Relaxed structures from a DFT study of SiH2I2 adsorbed on Ni/Si-terminated NiSi(111) precovered with 6.9 Cl per nm²

They can include metastable forms and reference structures, such as a clean host or a free molecule. Learned potentials proposed many of the starting structures, and made any amorphous part.

A slab (Cl8H2I2Ni42Si49), relaxed in rev-vdW-DF2 with the first 51 atoms held:
103
Lattice="12.2077 0 0 -3.6401 9.4845 0 0 0 27.5" pbc="T T F"
Si 10.925 0.632 6
Si 5.643 3.794 6
Si 0.36 6.955 6
Ni 10.224 2.833 6.214
Ni 4.942 5.995 6.214
Ni -0.341 9.156 6.214
Si 5.426 0.475 6.349
Si 0.144 3.637 6.349
Si 7.069 6.798 6.349
Si 1.746 1.488 6.425
Si 8.671 4.65 6.425
Si 3.389 7.811 6.425
Ni 3.874 2.291 6.56
Ni -1.409 5.453 6.56
Ni 5.516 8.614 6.56
Si 8.455 1.331 6.774
Si 3.172 4.492 6.774
Si -2.11 7.654 6.774
Ni 6.365 2.25 7.511
Ni 1.083 5.412 7.511
Ni 8.008 8.573 7.511
Ni -0.119 1.743 7.78
Ni 6.806 4.905 7.78
Ni 1.523 8.066 7.78
Si 9.998 2.662 8.517
Si 4.716 5.824 8.517
Si -0.567 8.985 8.517
Ni 2.372 1.702 8.731
Ni 9.297 4.863 8.731
Ni 4.015 8.025 8.731
Si 6.102 0.357 8.942
Si 4.499 2.505 8.866
Si 0.82 3.518 8.942
Si -0.783 5.667 8.866
Si 7.745 6.68 8.942
Si 6.142 8.828 8.866
Ni 8.229 1.16 9.077
Ni 2.947 4.321 9.077
Ni -2.336 7.483 9.077
Si 0.603 0.2 9.291
Si 7.528 3.361 9.291
Si 2.246 6.522 9.291
Ni 10.721 1.119 10.028
Ni 5.438 4.28 10.028
Ni 0.156 7.441 10.028
Ni 4.236 0.612 10.296
Ni -1.046 3.773 10.296
Ni 5.879 6.934 10.296
Si 2.147 1.531 11.033
Si 9.072 4.692 11.033
Si 3.789 7.854 11.033
Ni 1.437 3.749 11.197
Ni 8.374 6.933 11.214
Ni 6.696 0.583 11.291
Si 8.844 1.394 11.411
Si 5.153 2.397 11.397
Si 3.576 4.53 11.412
Si -0.133 5.555 11.437
Si -1.699 7.716 11.427
Si 6.794 8.728 11.396
Ni 2.024 6.308 11.503
Ni 0.388 0.043 11.563
Ni 7.312 3.214 11.587
Si -0.315 2.243 11.764
Si 6.639 5.415 11.754
Si 1.298 8.529 11.857
Ni 4.47 6.261 12.702
Ni 3.275 2.642 12.823
Ni 9.693 3.117 12.771
Ni 4.943 8.952 12.844
Ni -0.868 9.431 12.799
Ni -1.982 5.799 12.852
Si 1.275 3.524 13.545
Si 6.566 0.288 13.648
Ni 5.744 2.47 13.569
Ni 0.501 5.72 13.619
Si 8.227 6.673 13.555
Ni 7.383 8.834 13.565
Si 2.549 6.608 13.753
Ni -0.515 1.92 13.909
Ni 6.468 5.039 13.905
Si 0.865 0.07 13.99
Si 7.806 3.133 14.016
Si 4.295 4.28 14.074
Ni 1.126 8.294 14.119
Si 9.525 1.112 14.153
Si -1.043 7.428 14.185
Si 4.125 1.068 14.305
Si -1.072 4.179 14.283
Si 5.854 7.297 14.258
Cl 0.511 1.134 15.895
Cl 7.547 4.233 15.913
Cl 3.694 4.524 16.082
Cl 9.187 1.158 16.24
Cl -1.756 7.516 16.186
Cl 3.704 1.299 16.338
Cl 5.632 7.328 16.32
Cl -1.223 4.223 16.357
I 1.829 7.709 16.844
H 6.549 1.298 17.29
Si 6.094 0.234 18.213
H 4.909 0.588 19.032
I 4.281 9.078 19.707

A slab (Cl8H2I2Ni42Si49), relaxed in rev-vdW-DF2 with the first 51 atoms held:
103
Lattice="12.2077 0 0 -3.6401 9.4845 0 0 0 27.5" pbc="T T F"
Si 10.925 0.632 6
Si 5.643 3.794 6
Si 0.36 6.955 6
Ni 10.224 2.833 6.214
Ni 4.942 5.995 6.214
Ni -0.341 9.156 6.214
Si 5.426 0.475 6.349
Si 0.144 3.637 6.349
Si 7.069 6.798 6.349
Si 1.746 1.488 6.425
Si 8.671 4.65 6.425
Si 3.389 7.811 6.425
Ni 3.874 2.291 6.56
Ni -1.409 5.453 6.56
Ni 5.516 8.614 6.56
Si 8.455 1.331 6.774
Si 3.172 4.492 6.774
Si -2.11 7.654 6.774
Ni 6.365 2.25 7.511
Ni 1.083 5.412 7.511
Ni 8.008 8.573 7.511
Ni -0.119 1.743 7.78
Ni 6.806 4.905 7.78
Ni 1.523 8.066 7.78
Si 9.998 2.662 8.517
Si 4.716 5.824 8.517
Si -0.567 8.985 8.517
Ni 2.372 1.702 8.731
Ni 9.297 4.863 8.731
Ni 4.015 8.025 8.731
Si 6.102 0.357 8.942
Si 4.499 2.505 8.866
Si 0.82 3.518 8.942
Si -0.783 5.667 8.866
Si 7.745 6.68 8.942
Si 6.142 8.828 8.866
Ni 8.229 1.16 9.077
Ni 2.947 4.321 9.077
Ni -2.336 7.483 9.077
Si 0.603 0.2 9.291
Si 7.528 3.361 9.291
Si 2.246 6.522 9.291
Ni 10.721 1.119 10.028
Ni 5.438 4.28 10.028
Ni 0.156 7.441 10.028
Ni 4.236 0.612 10.296
Ni -1.046 3.773 10.296
Ni 5.879 6.934 10.296
Si 2.147 1.531 11.033
Si 9.072 4.692 11.033
Si 3.789 7.854 11.033
Ni 1.439 3.745 11.191
Ni 8.368 6.931 11.222
Ni 6.703 0.59 11.275
Si 8.849 1.389 11.416
Si 5.157 2.399 11.393
Si 3.572 4.528 11.418
Si -1.704 7.702 11.42
Si 6.798 8.729 11.402
Si -0.12 5.555 11.46
Ni 2.036 6.325 11.542
Ni 0.39 0.048 11.576
Ni 7.319 3.212 11.577
Si -0.318 2.247 11.768
Si 6.628 5.41 11.757
Si 1.312 8.536 11.778
Ni 4.446 6.253 12.721
Ni 3.285 2.622 12.831
Ni 9.696 3.109 12.776
Ni 4.946 8.948 12.833
Ni -0.875 9.433 12.759
Ni -1.989 5.789 12.859
Ni 5.769 2.451 13.548
Si 1.284 3.525 13.54
Si 6.557 0.236 13.641
Si 8.222 6.671 13.565
Ni 7.38 8.825 13.584
Ni 0.504 5.716 13.651
Ni -0.497 1.899 13.913
Ni 6.46 5.045 13.908
Si 2.556 6.613 13.875
Si 0.876 0.022 13.997
Si 7.813 3.149 14.016
Ni 1.084 8.255 13.952
Si 4.303 4.249 14.075
Si 9.539 1.095 14.167
Si -1.055 7.422 14.183
Si 4.181 1.012 14.272
Si -1.074 4.163 14.283
Si 5.823 7.298 14.267
Cl 0.664 1.162 15.87
Cl 7.524 4.251 15.903
Cl 3.738 4.358 16.093
Cl 9.096 1.144 16.227
Cl -1.587 7.514 16.232
Cl 4.046 0.963 16.34
Cl -1.297 4.146 16.348
Cl 5.499 7.308 16.308
H 1.162 5.921 16.754
Si 1.098 6.075 18.232
H -0.267 6.374 18.729
I 2.563 7.956 18.824
I 1.811 3.963 19.267

A slab (Cl8H2I2Ni42Si49), relaxed in rev-vdW-DF2 with the first 51 atoms held:
103
Lattice="12.2077 0 0 -3.6401 9.4845 0 0 0 27.5" pbc="T T F"
Si 10.925 0.632 6
Si 5.643 3.794 6
Si 0.36 6.955 6
Ni 10.224 2.833 6.214
Ni 4.942 5.995 6.214
Ni -0.341 9.156 6.214
Si 5.426 0.475 6.349
Si 0.144 3.637 6.349
Si 7.069 6.798 6.349
Si 1.746 1.488 6.425
Si 8.671 4.65 6.425
Si 3.389 7.811 6.425
Ni 3.874 2.291 6.56
Ni -1.409 5.453 6.56
Ni 5.516 8.614 6.56
Si 8.455 1.331 6.774
Si 3.172 4.492 6.774
Si -2.11 7.654 6.774
Ni 6.365 2.25 7.511
Ni 1.083 5.412 7.511
Ni 8.008 8.573 7.511
Ni -0.119 1.743 7.78
Ni 6.806 4.905 7.78
Ni 1.523 8.066 7.78
Si 9.998 2.662 8.517
Si 4.716 5.824 8.517
Si -0.567 8.985 8.517
Ni 2.372 1.702 8.731
Ni 9.297 4.863 8.731
Ni 4.015 8.025 8.731
Si 6.102 0.357 8.942
Si 4.499 2.505 8.866
Si 0.82 3.518 8.942
Si -0.783 5.667 8.866
Si 7.745 6.68 8.942
Si 6.142 8.828 8.866
Ni 8.229 1.16 9.077
Ni 2.947 4.321 9.077
Ni -2.336 7.483 9.077
Si 0.603 0.2 9.291
Si 7.528 3.361 9.291
Si 2.246 6.522 9.291
Ni 10.721 1.119 10.028
Ni 5.438 4.28 10.028
Ni 0.156 7.441 10.028
Ni 4.236 0.612 10.296
Ni -1.046 3.773 10.296
Ni 5.879 6.934 10.296
Si 2.147 1.531 11.033
Si 9.072 4.692 11.033
Si 3.789 7.854 11.033
Ni 1.441 3.745 11.186
Ni 8.368 6.93 11.228
Ni 6.703 0.589 11.276
Si 8.848 1.391 11.417
Si 5.158 2.398 11.397
Si 3.574 4.527 11.419
Si -1.704 7.704 11.419
Si 6.797 8.729 11.399
Si -0.122 5.555 11.456
Ni 2.036 6.323 11.536
Ni 0.39 0.051 11.582
Ni 7.32 3.209 11.572
Si -0.316 2.249 11.764
Si 6.625 5.408 11.762
Si 1.312 8.535 11.78
Ni 4.444 6.254 12.72
Ni 3.287 2.624 12.832
Ni 9.698 3.108 12.782
Ni 4.943 8.952 12.831
Ni -0.872 9.435 12.755
Ni -1.988 5.788 12.861
Si 1.289 3.533 13.534
Si 6.556 0.242 13.643
Ni 5.773 2.462 13.557
Ni 0.5 5.722 13.642
Si 8.217 6.664 13.57
Ni 7.374 8.817 13.58
Ni -0.48 1.889 13.906
Ni 6.446 5.053 13.918
Si 2.55 6.613 13.864
Si 7.816 3.18 14.017
Ni 1.081 8.258 13.955
Si -2.765 9.468 13.999
Si 4.293 4.25 14.088
Si 9.552 1.099 14.15
Si -1.06 7.421 14.195
Si 4.187 1.015 14.271
Si -1.062 4.157 14.282
Si 5.807 7.305 14.271
Cl 0.663 1.136 15.863
Cl 7.537 4.267 15.915
Cl 3.67 4.401 16.091
Cl 9.108 1.169 16.206
Cl 4.042 1.021 16.346
Cl -1.225 4.164 16.346
Cl 5.458 7.332 16.311
Cl -1.554 7.49 16.254
H 1.774 7.482 16.79
Si 1.567 7.586 18.263
H 0.263 8.2 18.613
I 1.616 5.319 19.203
I 3.339 9.009 19.187

A slab (Cl8H2I2Ni42Si49), relaxed in rev-vdW-DF2 with the first 51 atoms held:
103
Lattice="12.2077 0 0 -3.6401 9.4845 0 0 0 27.5" pbc="T T F"
Si 10.925 0.632 6
Si 5.643 3.794 6
Si 0.36 6.955 6
Ni 10.224 2.833 6.214
Ni 4.942 5.995 6.214
Ni -0.341 9.156 6.214
Si 5.426 0.475 6.349
Si 0.144 3.637 6.349
Si 7.069 6.798 6.349
Si 1.746 1.488 6.425
Si 8.671 4.65 6.425
Si 3.389 7.811 6.425
Ni 3.874 2.291 6.56
Ni -1.409 5.453 6.56
Ni 5.516 8.614 6.56
Si 8.455 1.331 6.774
Si 3.172 4.492 6.774
Si -2.11 7.654 6.774
Ni 6.365 2.25 7.511
Ni 1.083 5.412 7.511
Ni 8.008 8.573 7.511
Ni -0.119 1.743 7.78
Ni 6.806 4.905 7.78
Ni 1.523 8.066 7.78
Si 9.998 2.662 8.517
Si 4.716 5.824 8.517
Si -0.567 8.985 8.517
Ni 2.372 1.702 8.731
Ni 9.297 4.863 8.731
Ni 4.015 8.025 8.731
Si 6.102 0.357 8.942
Si 4.499 2.505 8.866
Si 0.82 3.518 8.942
Si -0.783 5.667 8.866
Si 7.745 6.68 8.942
Si 6.142 8.828 8.866
Ni 8.229 1.16 9.077
Ni 2.947 4.321 9.077
Ni -2.336 7.483 9.077
Si 0.603 0.2 9.291
Si 7.528 3.361 9.291
Si 2.246 6.522 9.291
Ni 10.721 1.119 10.028
Ni 5.438 4.28 10.028
Ni 0.156 7.441 10.028
Ni 4.236 0.612 10.296
Ni -1.046 3.773 10.296
Ni 5.879 6.934 10.296
Si 2.147 1.531 11.033
Si 9.072 4.692 11.033
Si 3.789 7.854 11.033
Ni 6.734 0.608 11.209
Ni 8.366 6.911 11.196
Ni 1.407 3.742 11.298
Si 8.868 1.389 11.424
Si 5.154 2.404 11.394
Si 3.557 4.544 11.411
Si -0.131 5.561 11.388
Si -1.706 7.7 11.414
Si 6.804 8.718 11.445
Ni -3.249 9.483 11.524
Ni 7.317 3.205 11.563
Ni 2.031 6.377 11.587
Si 1.353 8.576 11.748
Si -0.351 2.207 11.848
Si 6.613 5.406 11.761
Ni -0.82 9.422 12.724
Ni 3.305 2.618 12.846
Ni 9.698 3.108 12.787
Ni -2.006 5.803 12.817
Ni 4.413 6.271 12.753
Ni 4.946 8.953 12.845
Si 6.6 0.354 13.547
Ni 0.463 5.617 13.55
Si 8.204 6.688 13.548
Ni 5.75 2.513 13.558
Ni 7.425 8.881 13.636
Si 1.278 3.428 13.663
Si 0.905 0.295 13.812
Ni 6.417 5.071 13.902
Ni 1.203 8.186 13.892
Si 7.799 3.219 13.992
Si 2.526 6.255 14.01
Ni -0.547 1.967 14.101
Si -0.972 7.432 14.065
Si 9.509 1.096 14.188
Si 4.249 4.263 14.153
Si 4.245 0.96 14.257
Si -1.16 4.23 14.301
Si 5.844 7.327 14.267
Cl 7.453 4.29 15.89
Cl 2.244 7.362 15.889
H -0.53 1.906 16.036
Cl -1.517 7.647 16.083
Cl 8.862 1.186 16.207
Cl 3.876 4.295 16.225
Cl 4.197 0.986 16.337
Cl -1.539 4.434 16.325
Cl 5.598 7.327 16.321
H 1.626 0.879 16.437
Si 0.441 1.441 17.129
I 1.131 3.312 18.544
I 7.989 9.173 18.483

A slab (Cl8H2I2Ni42Si49), relaxed in rev-vdW-DF2 with the first 51 atoms held:
103
Lattice="12.2077 0 0 -3.6401 9.4845 0 0 0 27.5" pbc="T T F"
Si 10.925 0.632 6
Si 5.643 3.794 6
Si 0.36 6.955 6
Ni 10.224 2.833 6.214
Ni 4.942 5.995 6.214
Ni -0.341 9.156 6.214
Si 5.426 0.475 6.349
Si 0.144 3.637 6.349
Si 7.069 6.798 6.349
Si 1.746 1.488 6.425
Si 8.671 4.65 6.425
Si 3.389 7.811 6.425
Ni 3.874 2.291 6.56
Ni -1.409 5.453 6.56
Ni 5.516 8.614 6.56
Si 8.455 1.331 6.774
Si 3.172 4.492 6.774
Si -2.11 7.654 6.774
Ni 6.365 2.25 7.511
Ni 1.083 5.412 7.511
Ni 8.008 8.573 7.511
Ni -0.119 1.743 7.78
Ni 6.806 4.905 7.78
Ni 1.523 8.066 7.78
Si 9.998 2.662 8.517
Si 4.716 5.824 8.517
Si -0.567 8.985 8.517
Ni 2.372 1.702 8.731
Ni 9.297 4.863 8.731
Ni 4.015 8.025 8.731
Si 6.102 0.357 8.942
Si 4.499 2.505 8.866
Si 0.82 3.518 8.942
Si -0.783 5.667 8.866
Si 7.745 6.68 8.942
Si 6.142 8.828 8.866
Ni 8.229 1.16 9.077
Ni 2.947 4.321 9.077
Ni -2.336 7.483 9.077
Si 0.603 0.2 9.291
Si 7.528 3.361 9.291
Si 2.246 6.522 9.291
Ni 10.721 1.119 10.028
Ni 5.438 4.28 10.028
Ni 0.156 7.441 10.028
Ni 4.236 0.612 10.296
Ni -1.046 3.773 10.296
Ni 5.879 6.934 10.296
Si 2.147 1.531 11.033
Si 9.072 4.692 11.033
Si 3.789 7.854 11.033
Ni 6.717 0.602 11.238
Ni 1.438 3.761 11.232
Ni 8.371 6.917 11.211
Si 8.86 1.38 11.421
Si 5.154 2.405 11.398
Si 3.567 4.548 11.413
Si -0.133 5.562 11.405
Si -1.71 7.713 11.409
Si 6.808 8.717 11.418
Ni 0.386 0.053 11.589
Ni 7.319 3.22 11.616
Ni 2.027 6.368 11.578
Si -0.322 2.247 11.777
Si 6.608 5.407 11.758
Si 1.314 8.563 11.771
Ni 9.745 3.155 12.65
Ni 3.296 2.618 12.847
Ni -1.99 5.788 12.847
Ni 4.423 6.249 12.777
Ni 4.923 8.902 12.824
Ni -0.872 9.427 12.763
Si 6.555 0.278 13.577
Ni 5.751 2.462 13.564
Si 1.298 3.496 13.571
Ni 0.458 5.65 13.579
Si 8.244 6.712 13.56
Ni 7.351 8.848 13.617
Ni -0.505 1.873 13.937
Ni 6.511 4.996 13.904
Ni 1.137 8.176 13.919
Si 9.5 1.166 13.998
Si 2.531 6.302 14.007
Si -2.761 9.434 14.004
Si 7.86 2.943 14.06
Si 4.301 4.248 14.132
Si -1.049 7.411 14.177
Si 4.196 0.962 14.273
Si -1.093 4.13 14.262
Si 5.865 7.253 14.26
Cl 7.64 4.245 15.828
Cl 0.665 1.065 15.889
Cl 2.295 7.367 15.909
Cl 3.905 4.321 16.206
Cl -1.459 7.415 16.248
Cl 4.029 0.969 16.343
Cl -1.287 4.052 16.332
Cl 5.747 7.379 16.338
I 8.116 0.906 17.692
H 5.749 3.09 18.158
Si 6.898 2.626 18.975
I 8.307 4.558 19.524
H 6.47 1.989 20.247

A slab (Cl8H2I2Ni42Si49), relaxed in rev-vdW-DF2 with the first 51 atoms held:
103
Lattice="12.2077 0 0 -3.6401 9.4845 0 0 0 27.5" pbc="T T F"
Si 10.925 0.632 6
Si 5.643 3.794 6
Si 0.36 6.955 6
Ni 10.224 2.833 6.214
Ni 4.942 5.995 6.214
Ni -0.341 9.156 6.214
Si 5.426 0.475 6.349
Si 0.144 3.637 6.349
Si 7.069 6.798 6.349
Si 1.746 1.488 6.425
Si 8.671 4.65 6.425
Si 3.389 7.811 6.425
Ni 3.874 2.291 6.56
Ni -1.409 5.453 6.56
Ni 5.516 8.614 6.56
Si 8.455 1.331 6.774
Si 3.172 4.492 6.774
Si -2.11 7.654 6.774
Ni 6.365 2.25 7.511
Ni 1.083 5.412 7.511
Ni 8.008 8.573 7.511
Ni -0.119 1.743 7.78
Ni 6.806 4.905 7.78
Ni 1.523 8.066 7.78
Si 9.998 2.662 8.517
Si 4.716 5.824 8.517
Si -0.567 8.985 8.517
Ni 2.372 1.702 8.731
Ni 9.297 4.863 8.731
Ni 4.015 8.025 8.731
Si 6.102 0.357 8.942
Si 4.499 2.505 8.866
Si 0.82 3.518 8.942
Si -0.783 5.667 8.866
Si 7.745 6.68 8.942
Si 6.142 8.828 8.866
Ni 8.229 1.16 9.077
Ni 2.947 4.321 9.077
Ni -2.336 7.483 9.077
Si 0.603 0.2 9.291
Si 7.528 3.361 9.291
Si 2.246 6.522 9.291
Ni 10.721 1.119 10.028
Ni 5.438 4.28 10.028
Ni 0.156 7.441 10.028
Ni 4.236 0.612 10.296
Ni -1.046 3.773 10.296
Ni 5.879 6.934 10.296
Si 2.147 1.531 11.033
Si 9.072 4.692 11.033
Si 3.789 7.854 11.033
Ni 1.429 3.74 11.2
Ni 8.383 6.924 11.205
Ni 6.696 0.593 11.275
Si 8.842 1.389 11.397
Si 5.145 2.397 11.406
Si 3.564 4.523 11.399
Si -0.148 5.553 11.439
Si -1.696 7.723 11.422
Si 6.791 8.721 11.417
Ni 2.004 6.296 11.488
Ni 0.381 0.042 11.575
Ni 7.305 3.215 11.601
Si -0.326 2.241 11.771
Si 6.632 5.42 11.781
Si 1.328 8.532 11.823
Ni 9.69 3.124 12.738
Ni 4.447 6.255 12.673
Ni 3.256 2.656 12.831
Ni 4.915 8.969 12.834
Ni -0.894 9.44 12.797
Ni -1.987 5.816 12.864
Si 1.254 3.528 13.548
Ni 5.701 2.474 13.586
Ni 0.466 5.718 13.626
Si 8.246 6.706 13.557
Ni 7.356 8.85 13.608
Si 2.512 6.535 13.749
Si 6.601 0.324 13.809
Ni -0.538 1.914 13.918
Si 0.855 0.065 14.001
Si 7.79 3.02 13.985
Ni 6.454 5.05 13.96
Ni 1.105 8.287 14.012
Si 4.266 4.3 14.096
Si 9.488 1.122 14.197
Si 5.866 7.275 14.193
Si -1.033 7.441 14.225
Si 4.079 1.068 14.3
Si -1.099 4.17 14.277
Cl 7.596 4.224 15.841
Cl 2.763 8.797 15.842
Cl 0.555 1.132 15.902
Cl 3.689 4.617 16.113
Cl 9.234 1.106 16.306
Cl 3.788 1.255 16.343
Cl -1.241 4.202 16.348
Cl -1.596 7.531 16.261
I 6.285 7.424 17.551
H 5.679 4.297 18.305
Si 6.346 5.417 19.013
I 8.642 4.787 19.566
H 5.64 5.803 20.262
